- layer of (100)-oriented o-Hf₀.₅Zr₀.₅O₂ with an amorphous SiO₂ underlayer, Zr atom (bonded to 6 O at 2.03 to 2.23 Å; 2.5 Å from the defect's centre; 1.0 Å into the orthorhombic Hf0.5Zr0.5O2 from the interface) at an O vacancy (charge 0; 0.3 Å into the orthorhombic Hf0.5Zr0.5O2 from the interface) in a stack: HSE06 hybrid DFT (remark: one small model of the interface; the alloy is an ordered stand-in) Zr IAO charge (ground state) 1.61 e